{"compound": "the gas-phase reaction SiMe3(OtBu) → SiMe2(OtBu) + Me", "method": "a collision-limit estimate on ωB97M(2)//PBE0-D3(BJ)", "remark": "not checked against measurements", "upper-bound log10 k(p→∞) at 200 °C, with k in s⁻¹": -24.6, "upper-bound log10 k(p→∞) at 300 °C, with k in s⁻¹": -17.0, "upper-bound log10 k(p→∞) at 400 °C, with k in s⁻¹": -11.7}
{"compound": "CHCC(ads) on TiSi2(021) (C49 structure, Si termination, a < c < b)", "method": "rev-vdW-DF2", "shortest C–Si bond length between adsorbate and surface [Å]": 1.84, "shortest C–Ti bond length between adsorbate and surface [Å]": 2.25, "d_max(C-C) within the adsorbate [Å]": 1.34, "d_C–H of the adsorbed species [Å]": 1.09}
{"compound": "silicon (100) surface, initially bare with p(2×2) buckled dimers, after adsorption of 6.8 × 10¹⁴ HBr molecules/cm²", "system": "reaction HBr(g) → HBr(surface, split or whole), 1.18 nm² surface cell", "method": "r²SCAN+rVV10", "remark": "this method missed its lab check on metals; a rebuilt layer, which a real surface needn't reach", "mean ΔE_rxn from zero up to this coverage [eV]": -1.93, "average reaction energy from 5.1 per nm² to this coverage [eV]": -0.69}
{"compound": "clean (10-10) surface of AlN", "system": "reaction Be (adatom) + Al (top layer) → Be (top layer) + Al (adatom) (an adatom's exchange into the top layer), 1.23 nm² surface cell", "method": "rev-vdW-DF2//r²SCAN+rVV10", "remark": "not checked against measurements", "reaction energy, E(products) − E(reactants) [eV]": -0.76}
{"compound": "a-Ga-Zn-O (cation ratio Ga:Zn = 5:1)", "system": "O atom (bonded to 2 Ga and 1 Zn; to 2 Ga and 2 Zn without the defect; 3.72 Å from the defect) at interstitial H (charge +1; as a hydroxyl; nearest metals Ga at 2.3 Å, Ga at 2.4 Å, Zn at 2.4 Å, Ga at 2.7 Å and Ga at 2.8 Å)", "method": "r²SCAN", "remark": "such values missed their lab check; a learned potential made the glass", "C_Q (e²qQ/h) of ¹⁷O [MHz]": -5.56, "ηQ": 0.35}
{"compound": "m-ZrO2 (111) slab in vacuum (P21/c, 8 cation layers)", "system": "relaxed in-plane lattice parameters, as-cut surface areas, clean surfaces", "method": "r²SCAN+rVV10", "remark": "not checked against measurements", "average bond length of 2-fold coordinated surface O [Å]": 2.00, "mean net Bader charge of surface O coordinated to 2 metal atoms [e]": -1.26, "average bond length of 3-fold coordinated surface O [Å]": 2.15, "mean net Bader charge of surface O coordinated to 3 metal atoms [e]": -1.34, "average bond length of 4-fold coordinated surface O [Å]": 2.21, "mean net Bader charge of surface O coordinated to 4 metal atoms [e]": -1.35}
{"compound": "bare Ru(0001) surface", "system": "reaction [C2H5O]* + Ru(tmm)(CO)3 → [C2H5O]Ru(tmm)(CO)2* + CO (Ru(tmm)(CO)3 = tricarbonyl(trimethylenemethane)ruthenium) at a full inhibitor layer of ethanol (bound by EtOH → C2H5O* + ½ H2; 5.7 per nm²), less one molecule per cell,, surface cell area 1.57 nm², p = 10 Pa", "method": "transition-state theory on r²SCAN+rVV10", "remark": "not checked against measurements; from a constrained structure, not a true saddle; the top may be a constrained point on the way into the layer; with estimated vibrations", "log10 of the net rate per site in s⁻¹ at 150 °C, ignoring competing reactions": -1.8, "log10 of the net rate per site in s⁻¹ at 250 °C, ignoring competing reactions": -1.8, "log10 of the net rate per site in s⁻¹ at 350 °C, ignoring competing reactions": -1.7}
{"compound": "an adatom of Cl on free-standing monolayer MoSi2N4", "method": "r²SCAN+rVV10", "remark": "not checked against measurements", "binding energy of the free neutral atom to the sheet (positive if bound) [eV]": 1.54}
{"compound": "hafnium silicate", "space_group": "I41/amd", "system": "pair made of a Hf-site vacancy and a F dopant on an O site, lowest-energy configuration for each charge state", "method": "DD-r²SCAN", "remark": "not checked against measurements", "algebraically smallest eigenvalue of Pij, the elastic dipole tensor, in the -1 charge state with EF at the valence-band edge (positive if the crystal expands) [eV]": -2.1, "median eigenvalue of Pij for q = -1 and EF = Ev (positive = lattice expansion) [eV]": 8.7, "largest eigenvalue of the defect force-dipole tensor at charge -1, with the Fermi level at the valence band edge (positive when the defect expands the lattice) [eV]": 15.3}
{"compound": "pristine TiN (100) facet", "system": "surface Ti atom (bonded to 5 N, and to Si of the adsorbate; 0.1 Å below the adsorbate-free surface's top heavy atom) beside intact adsorbed Si2Cl6, surface coverage 0.86 nm⁻²", "method": "r²SCAN ΔSCF on r²SCAN+rVV10 geometries", "remark": "its lab check passed, but had no case like this; partly dissociated, with a bond stretched by over 18%", "titanium 2p3/2 core-electron binding energy shift (ΔCEBE) from the same level in the substrate [eV]": -0.08, "initial-state component of the Ti 2p3/2 binding energy shift with respect to the substrate line [eV]": -0.08, "final-state contribution to the Ti 2p3/2 core-level shift relative to the substrate peak [eV]": 0.00}
{"compound": "rhombohedral aluminum fluoride", "system": "interstitial Ti atom, under the most favourable growth conditions for the dopant, Δμ_Ti = -0.13 eV relative to the elemental phase", "method": "r²SCAN with HSE06 band edges", "remark": "a lower state may be missing; the guest may have taken a host atom's site; an unsure finite-size correction; not checked against measurements", "formation energy at the VBM for charge state +4 [eV]": -14.99}
{"compound": "bond scission in MoO2I* yielding MoOI* + O* on hexagonal MoSi2(10-11) terminated by Si atoms", "method": "harmonic transition-state theory on optB88-vdW//rev-vdW-DF2", "remark": "the same calculation in rev-vdW-DF2 missed its lab check on barriers; no saddle, as the path falls straight to the products", "log10(k1/s⁻¹), forward step, T = 200 °C": 3.8, "log10(k1/s⁻¹), forward step, T = 300 °C": 5.4, "log10(k1/s⁻¹), forward step, T = 400 °C": 6.4, "log10 of the reverse rate constant in s⁻¹ at 300 °C, per site at unit coverages": 4.5}
{"compound": "amorphous InGaZnO4 of low density (5.24 g/cm³)", "system": "O atom (bonded to 2 Ga and 1 Zn at 1.83 to 1.93 Å), defect-free, quenched sample 8", "method": "r²SCAN", "remark": "such values missed their lab check; a learned potential made the glass", "C_Q (e²qQ/h) of ¹⁷O [MHz]": 4.39, "ηQ": 0.71}
{"compound": "Mo((CH3)3CN)2(NH2) adsorbed on Mo/N-terminated β-Mo2N(001)", "method": "rev-vdW-DF2", "remark": "the program warned about an electronic state", "q_ads (Bader) [e]": -0.93, "ΔΦ upon adsorption (1 adsorbate per 1.62 nm²) [eV]": -0.89, "highest harmonic vibrational frequency of the adsorbate [cm-1]": 3420}
{"compound": "gas-phase reaction GeMe(OMe)3 → Ge(OMe)3 + Me", "method": "a collision-limit estimate on ωB97M(2)//PBE0-D3(BJ)", "remark": "not checked against measurements", "upper-bound log10 k(p→∞) at 200 °C, with k in s⁻¹": -19.9, "upper-bound log10 k(p→∞) at 300 °C, with k in s⁻¹": -13.3, "upper-bound log10 k(p→∞) at 400 °C, with k in s⁻¹": -8.6}
{"compound": "aqueous conversion of [In(C6H4O2)(H2O)4]⁺ (octahedral, singlet, ligand bound by 2 phenolic O) to [In(C6H5O2)(OH)(H2O)3]⁺ (octahedral, singlet, ligand bound by 1 phenolic O and 1 phenolic OH, protonated at coordinated phenolic O)", "system": "balanced by liquid water; ligand, in any protonation state: catecholate", "method": "LC-ωPBE-D3(BJ)/SMD//B3LYP-D4 with no outer waters", "remark": "not checked against measurements", "ΔG° at 25 °C [kJ mol⁻¹]": 18.3}
{"compound": "methylated amorphous SiO2 (a model of SiOCH), with 2.8 Si-CH3 and 1.4 OH per nm²", "system": "acetone adsorbed, 1.45 nm² cell, gas at 10 Pa", "method": "transition-state theory on optB88-vdW//r²SCAN+rVV10", "remark": "not checked against measurements; one patch of a glass that a learned potential made; the slab may have a lower form", "log10 of the equilibrium site occupancy (fraction of sites) by the intact molecule at 250 °C, neglecting reactions": -4.0}
{"compound": "Pt adatom on free-standing monolayer h-BN", "method": "HSE", "remark": "such sites, shapes and spins missed their lab check", "net spin magnetic moment (q = -1) [μB]": 1, "separation between the Pt atom and its closest neighbour, N, for q = -1 [Å]": 2.16, "q_Bader(Pt), charge state -1 [e]": -0.62}
{"compound": "one Mn atom on free-standing graphene with a single C vacancy, at 2% biaxial tension", "system": "where it lands, in a periodic sheet of 71 atoms", "method": "r²SCAN+rVV10", "work function of the atom-bearing side [eV]": 4.06}
{"compound": "gas-phase dissociative electron attachment e⁻ + GeMe3(NC4H8) → GeMe2(NC4H8) + CH3⁻", "system": "ligand: pyrrolidino", "method": "B2GP-PLYP-D3(BJ)//ωB97X-D3(BJ)", "remark": "not checked against measurements", "thermochemical threshold at 0 K [eV]": 3.31}
{"compound": "gas-phase dissociative electron attachment e⁻ + TeMe(SMe) → TeMe + SMe⁻", "method": "PBE0-D3(BJ)//ωB97X-D3(BJ)", "remark": "not checked against measurements", "thermochemical threshold at 0 K [eV]": 0.46}
{"compound": "the reaction Ni(iPr-dad)2* + O* → Ni(CH3CH(CH3)NCHCHNC(CH3)CH3)(iPr-dad)* + OH* on Ni(111)", "system": "iPr-dad: 1,4-diisopropyl-1,4-diazabutadiene", "method": "harmonic transition-state theory on r²SCAN+rVV10//rev-vdW-DF2", "remark": "the same calculation in rev-vdW-DF2 missed its lab check on barriers; its magnetic state may differ from rev-vdW-DF2's; a lower minimum lies just before the saddle", "log10(kf/s⁻¹) at 200 °C, per site at unit coverages": 11.1, "log10(kf/s⁻¹) at 300 °C, per site at unit coverages": 11.1, "log10(kf/s⁻¹) at 400 °C, per site at unit coverages": 11.1}
{"compound": "NiCl2 (bulk)", "space_group": "R-3m", "system": "etch reaction NiCl2(s) + CO(g) → NiCl2(CO)(g)", "method": "HSE06-D3(BJ)//r²SCAN+rVV10", "remark": "only r2SCAN+rVV10 has a lab check's verdict; another spin state is close in energy", "overall reaction energy per atom removed [eV]": 1.98}
{"compound": "gaseous Hf(NH3)", "system": "name: amminehafnium", "method": "binary-encounter-Bethe (BEB) theory on Hartree-Fock orbitals with an ωB97M-V threshold", "remark": "not checked against measurements; Hartree-Fock's electronic state may differ from DFT's", "σ_ion (total, electron impact, 50 eV) [Å²]": 12.1, "σ_ion (total, electron impact, 70 eV) [Å²]": 11.5, "σ_ion (total, electron impact, 100 eV) [Å²]": 10.3, "σ_ion (total, electron impact, 200 eV) [Å²]": 7.50, "σ_ion (total, electron impact, 500 eV) [Å²]": 4.17, "σ_ion (total, electron impact, 1000 eV) [Å²]": 2.47}